{"compound": "palladium platinum arsenide (PdPtAs4)", "space_group": "P2_1/c", "system": "(001) face, 12.0 Å thick", "method": "r²SCAN", "specific surface energy [J m⁻²]": 1.05}